| compound | space group | method | remark | E_f [eV/atom] |
|---|---|---|---|---|
| Rb3MnF6 | P-1 | PBE+U | - | -2.98 |
| ordered Sn0.5Ge0.5Si2N4 | Pm | PBE | doubtful | -0.51 |